PtS₃SeZr (#156) was studied in r²SCAN+D3(BJ), where its unit-cell parameter a equals 3.643 Å and its lattice constant c equals 11.18 Å.